DFT results

Within r2SCAN, a Ga atom (bonded to 5 O; to 4 O without the defect; 3.80 Å from the defect) at an O vacancy holding one H (charge +1; as H on metal; the missing O was bonded to 3 Ga; nearest metals Ga at 1.8 Å, Ga at 2.0 Å, Ga at 2.1 Å, Ga at 3.1 Å and Ga at 3.6 Å) in indium gallium oxide (amorphous, 1 In per 5 Ga) (remark: such values missed their lab check; a learned potential made the glass) is found to have a gallium-71 quadrupolar coupling C_Q of -19.7 MHz and an electric field gradient asymmetry parameter of 0.52. Within LAK on r2SCAN geometries, a Ga atom (bonded to 5 O at 1.86 to 2.05 Å) in amorphous Ga2O3 (defect-free, quenched sample 7) (remark: such values missed their lab check; a learned potential made the glass) is found to have a gallium-71 quadrupolar coupling C_Q of -14.3 MHz. Within LAK on r2SCAN geometries, a Ga atom (bonded to 4 O at 1.81 to 1.86 Å) in amorphous Ga-Zn oxide (Ga:Zn = 5:1) (defect-free, quenched sample 3) (remark: such values missed their lab check; a learned potential made the glass) is found to have a gallium-71 quadrupolar coupling C_Q of 12.7 MHz.